Calculated properties

When a neutral Al vacancy in PtAlO4 in I4_1md (24-atom cell, from the pure elements) is calculated with DFT (LDA) (remark: doubtful: it includes the strain energy of another functional's geometry), the formation energy is 12.28 eV.